At the r²SCAN+rVV10 level, a Br atom (bonded to H, and to Zr of the surface) of intact adsorbed HBr on bare, unpassivated (-111) surface of the monoclinic polymorph of ZrO<sub>2</sub> (adsorbed at a surface density of 0.75 × 10¹⁴ per cm²) (remark: at best metastable, as a reacted form is lower) shows a bond distance R(Br–H) of 1.42 angstrom, a d(Br–Zr_surf) of 3.09 angstrom and a Δz above the uppermost heavy atom of the adsorbate-free surface of 1.8 angstrom.

According to r2SCAN, the W-N pair (W on Mo's site and interstitial N) in Mo [Im-3m] (108-site supercell, 3.55 Å apart, sharing 2 host neighbours, N beside 6 Mo) has a relaxation volume difference ΔΩ<sub>rel</sub> (pair minus sum of isolated defects) of 0.0 Å^3, a maximum displacement d<sub>max</sub> of the host atoms of 0.36 angstrom, a W Bader charge of -0.16 e, a shortest tungsten-molybdenum distance of 2.72 angstrom, an off-center displacement of W of 0.02 angstrom and a N Bader charge of -1.51 e.

According to DD-PBE0 on HSE06 geometries, a substitutional sulfur atom adjacent to a substitutional carbon atom (SGe–CGe) in Ge (at the measured lattice, charge +1, spin 1/2, about C3v symmetry, nucleus: Ge with 4 Ge at 2.44 to 2.50 Å, 3.9 Å from the atom with the most spin, mean of 6 alike) (remark: the isotropic part lacks core polarization) has a ⁷³Ge Fermi contact hyperfine interaction of -4.29 MHz and a b(⁷³Ge) (hyperfine tensor with A∥ = a + 2b) of -0.48 MHz.

According to transition-state theory on r²SCAN+rVV10, a single Ir adatom at a close-packed step of Pt(100) (remark: this method missed its lab check on barriers; the adatom is metastable, as it's lower once it enters or rearranges the surface; functionals disagree on its spin) has a rate constant k(25 °C) per path for terrace hops of 2.4e-12 s⁻¹, a rate constant k(100 °C) per path for terrace hops of 1.6e-07 s⁻¹, a rate constant k(250 °C) per path for terrace hops of 0.050 s⁻¹ and a rate constant k(400 °C) per path for terrace hops of 56 s⁻¹.

According to r2SCAN, magnesium-site boron (BMg) in MgO (magnesium oxide) (charge -1, C4v symmetry, local vibrational mode: the only one, mainly a stretch of O-B) has a mode kinetic energy fraction on the defect B of 0.51, a fraction of the mode's kinetic energy on one O atom 1.35 Å from the defect B atom of 0.46 and an angle of the mode eigenvector to a ⟨100⟩ axis at the defect's boron atom of 0 deg.

According to HSE06, a near-interface O vacancy with both H and F added, for a-SiO<sub>2</sub> on a-InGaZnO<sub>4</sub> (3.3 Å deep in a-InGaZnO<sub>4</sub>, measured from interface 1) (remark: one site in one model) has a total spin moment in charge state +2 of 0.00 Bohr magnetons.

At the r²SCAN+rVV10 level, tetragonal (P42/nmc) HfO2 with Sr on 3.12% of the cation sites and Mo on 3.12% of the cation sites (stress-free, one quasi-random Hf30SrMoO64 cell) (remark: the tetragonal cell is distorted, and is tetragonal only on average; the cell is held, and may deform if free) shows a Born effective charge Z* of Sr (average) of 2.58 e, a Born effective charge Z* of Hf (average) of 5.26 e, a Born effective charge Z* of Mo (average) of 5.66 e and a Born effective charge Z* of O (average) of -2.60 e.

At the PBE0-D3(BJ)/SMD//B3LYP-D4 level, Ge–Ge oxidation by H<sub>2</sub>O<sub>2</sub>(aq) in the Ge(GeH<sub>3</sub>)(OH)F-GeH<sub>3</sub> cluster model of Ge (stepwise oxidation mechanism, 3 additional explicit waters, etchant concentration 1 mol/L) (remark: this method missed its lab check; the change with temperature is unreliable; ωB97M-V's barriers for Ge and SiGe are far above those from measured etch rates) shows a log10 of the per-bond transition state theory rate in s⁻¹ at 80 °C in 1 M etchant of -4.3.

According to r²SCAN+rVV10, the band of the rock of CH3 bonded to Si (mixed with the antisymmetric Si-C stretch of CH3 bonded to Si; the 2nd highest in wavenumber of 3 such; 2 modes per cell) at the reacting site after the step SiMe3(NMe2) → SiMe3* + NMe2* on (2×2)-O/Ru(0001), 0.25 ML in hcp hollow sites (slab model with a cell area of 1.0 nm²) (remark: not checked against measurements; the product may have lower forms) has an IR intensity per cell with the field normal to the surface of 0.3 km/mol.

At the rev-vdW-DF2 level, the surface step RhCl(CO)<sub>2</sub>(ads) → RhCl(CO)(ads) + CO(ads) on Al/Rh-terminated RhAl(110) with a preadsorbed CH<sub>3</sub> coverage of 5.9 nm⁻² (periodic surface cell of 1.01 square nanometres) (remark: this method missed its lab check on clean surfaces' barriers; any barrier to entering the layer is left out) shows an E<sub>a</sub>,app (from the gas-phase reactant) of -2.32 eV.

At the HSE06 level, a regular Si atom (as a self-trapping site) near the interface of amorphous HfO2 on amorphous SiO2 (2.9 Å into the amorphous SiO2 from interface 1, at a site bonded to 4 O, Fermi level at the VBM of amorphous HfO2) (remark: one site in one model; a nearby site is lower; not converged with the cell's size; not checked against measurements) shows an E<sub>f</sub>(-2) vs. as-built neutral site of 11.97 eV.

At the PBEsol level, the polar Pca2₁ phase of HfO<sub>2</sub> with 6.25 cat.% Nd and compensating vacancies on 1.56% of O sites ((001) film, 0% biaxial strain, Hf<sub>30</sub>Nd<sub>2</sub>O<sub>63</sub> SQS cell, homogeneous polarization switching via Pbcm with O crossing the cation planes) (remark: not checked against measurements) shows a polarisation switching barrier of 156.9 meV per formula unit, an energy difference between the reversed and initial states at fixed dopant positions of 4.3 meV per formula unit and a spontaneous polarisation along c, taken as half the switched charge of 66.8 μC cm⁻².